First-principles data

Crystal & Symmetry & Functional & Result \\
\hline
rhombohedral CeO12Tl2U3 & #166 & r2SCAN shifted to the HSE06 gap & ordinary refractive index at 589 nm 2.11; refractive index along the c axis at 589 nm 2.15 \\
rhombohedral AgLa6Te8 & #148 & HSE & theoretical energy gap 0.00 eV \\
rhombohedral Ag6F12Tc & #148 & r²SCAN & theoretical width of the forbidden gap in the insulating spin sub-band 2.27 eV \\
tetragonal Fr2S4U & #139 & r2SCAN+rVV10 shifted to the HSE06 gap & static refractive index n(0) 2.60; electronic dielectric constant 6.74; optical constant n at 589 nm 2.07; birefringence Δn at long wavelengths 0.251; Δn at 589 nm 1.592; E_onset (direct absorption, α = 1/μm) 1.39 eV \\
monoclinic Ba2Pd2Zn & #15 & r²SCAN & shortest Pd–Zn bond length 2.66 Å; shortest Ba–Pd bond length 3.21 Å \\
monoclinic Hg2I6Rb2U & #12 & r2SCAN+rVV10 & shortest U–I bond length 3.02 Å; shortest Rb–I bond length 3.64 Å; shortest Hg–I bond length 3.68 Å \\
triclinic CrH2Li2O10P2V & #2 & r2SCAN+U & volume magnetization μ0M 0.34 T \\
monoclinic Br6LiU & #15 & r2SCAN+rVV10 shifted to the HSE06 gap & static refractive index n(0) 1.98; electronic dielectric constant 3.94; optical constant n at 589 nm 2.07; birefringence Δn at long wavelengths 0.022; Δn at 589 nm 0.029; Abbe coefficient 13 \\
tetragonal InTi2Zr & #123 & r²SCAN & average spin moment per Ti atom including induced moments 1.62 μ_B \\
monoclinic S2SeSn6Te3 & #12 & r2SCAN+rVV10 & B/G ratio 1.75; P-wave velocity VP 3.84 km s⁻¹; vt 2.19 km s⁻¹; mean sound velocity vm 2.43 km s⁻¹; θ_Debye 238 K; minimal lattice thermal conductivity (k_min) 0.49 W/(m K) \\
orthorhombic BeGdRbTe3 & #63 & r2SCAN+rVV10 & atomic volume 33.3 A^3/atom \\
YBiHgO4 & C2/m & r²SCAN & valence-band separation Ev1 − Ev2 0.64 eV \\